Computed values

| Compound | Space group | Case | Method | Separation between the conduction band edge and the lowest unoccupied d level in G₀W₀ starting from HSE06 [eV] |
|---|---|---|---|---|
| Cu2MnGeO4 | Pmn21 | start: HSE06 | spin-polarised G0W0 from HSE06 | 3.51 |